Computed values

compound; symmetry; theory; result
RaBaZnN2; P4/nmm; HSE06; "HSE06 conduction-band complexity factor 2.9; HSE06 electron DOS mass 1.61 m_e; m_e* (HSE06, lightest direction) 0.43 m_e; effective mass m* of electrons along the axis of largest mass from the HSE06 hybrid functional 1.37 m_e; smallest HSE06-calculated vertical energy difference between the electron band and the next band near the CB edge 0.00 eV; assured n-type complexity factor calculated with the HSE06 hybrid functional 2.9"
scheelite-type BaMoO4; -; r2SCAN; "maximum eigenvalue of the hole effective-mass tensor 9.53 m_e; vertical energy spacing from the valence band edge to the next band below 0.00 eV; minimum interband spacing to the next-higher band over near-edge electron states 0.00 eV; minimum splitting between the top two valence bands near the VBM 0.00 eV"
ThP; Fm-3m; r2SCAN+rVV10; net magnetic moment μ 0.00 μB per atom
LiAgGe2Te3; Cm; r2SCAN; net magnetic moment μ 0.00 μB per atom